Calculated properties

r²SCAN+rVV10 gives a 2D form of PtS2 (Pbca) (number of layers: 4) a calculated smallest valence-to-conduction band gap at the same k-point of 1.683 eV.

HSEsol gives ordered CaZnSi0.5Ge0.5(11-20) surface (P-6m2) (thickness t = 4.2 Å) a calculated smallest valence-to-conduction band gap at the same k-point of 0.405 eV.

GW (G0W0@r²SCAN) predicts that the (010) surface of MgCd2O3 (Cc) (5.2 Å film) has a calculated smallest valence-to-conduction band gap at the same k-point of 3.467 eV.

HSE06 predicts that HgAg2GeSSe3(0 1 0) surface (Cm) (thickness t = 4.1 Å) has a calculated smallest valence-to-conduction band gap at the same k-point of 2.811 eV.

PBEsol gives ordered Mg0.5Zn0.5S (Pnma) a calculated smallest valence-to-conduction band gap at the same k-point of 2.526 eV.

HSE12+SOC gives PdCsBr3(0 1 0) surface (C2/m) (thickness t = 16.1 Å) a calculated smallest valence-to-conduction band gap at the same k-point of 3.214 eV.

HSE06 gives GaLiK2As2(1 1 0) surface (Cmce) (thickness t = 14.4 Å) a calculated smallest valence-to-conduction band gap at the same k-point of 1.573 eV.

HSE06+D3(BJ) gives a 2D form of In2Te5(II) (number of layers: 2) a calculated smallest valence-to-conduction band gap at the same k-point of 1.631 eV.

rev-vdW-DF2 predicts that Ca5SrS6 (C2/m) has a calculated smallest valence-to-conduction band gap at the same k-point of 2.900 eV.

HSEsol predicts that ordered Sn0.8Ge0.2Te(1 0 0) surface (I4) (thickness t = 14.7 Å) (remark: doubtful: the k-mesh, or the interpolation on it, may be too coarse) has a calculated smallest valence-to-conduction band gap at the same k-point of 0.854 eV.

LDA predicts that a 2D form of Al2Se3 (P3m1) (1L) has a calculated smallest valence-to-conduction band gap at the same k-point of 1.775 eV. In experiments on bulk Al2Se3 (defect wurtzite, P63mc), the band gap is 3.1 eV (300 K).

sX-LDA predicts that BiSrBaAt(11-20) surface (R3m) (thickness t = 7.5 Å) has a calculated smallest valence-to-conduction band gap at the same k-point of 0.478 eV.